We ran r²SCAN on the (101) surface of Mg3MoN4 (C2) and found that its surface energy σ is 1.43 J/m^2.
We ran r2SCAN+U on Cu2Co3O4 (Pca21) and found that its total magnetic moment per atom is 0.00 μB/atom.
When Th$_{5}$AuSiAs$_{3}$ (No. 44) is calculated with r2SCAN+rVV10, the ΔE$_{f}$ is -1.23 eV atom⁻¹.
When Hf$_{3}$In$_{2}$Ga (No. 194) is calculated with r²SCAN, the largest local moment is 0.28 Bohr magnetons, the saturation magnetization is 0.13 T, the absolute spin polarisation at the Fermi level is 11 % and the ferromagnetic stabilization energy relative to the lowest competing magnetic order is 39 meV per magnetic atom.